| crystal | space group | case | theory | remark | result |
|---|---|---|---|---|---|
| MgGe2O5 | Cmcm, No. 63 | - | DD-r2SCANH | - | theoretical energy band gap 5.9 eV |
| Cu2CdPbS2Se2 | C2 | +2.4% shear strain between [010] and [100] | SG4 | - | density of states within about 0.2 eV of the Fermi energy 0.241 states/eV per atom; strain-induced change in total energy 1.048 meV atom⁻¹; shear stress τ 0.605 GPa |
| Ge2Si3 | R-3m | - | r2SCAN+rVV10 | - | heat of formation 0.0 eV per atom |
| InPt2Zn | Pmm2, No. 25 | - | SevenNet-0 (machine-learned potential) | without LO-TO splitting | highest optical phonon frequency at Γ 182 cm-1 |